[r2SCAN] hydrogen interstitial near the interface of nitrided SiO2 on polar 4H-SiC surfaces, 2.1 Å into the 4H-SiC from interface 2, the C face, (000-1), of 4H-SiC against nitrided SiO2, bonded to 1 C at charge +1, bonded to 1 C at charge -1 (remark: one site in one model; the same calculation in HSE06 missed its lab check): defect level (+1/0) above E_V of 4H-SiC = 0.73 eV, defect level (0/-1) above E_V of 4H-SiC = 1.21 eV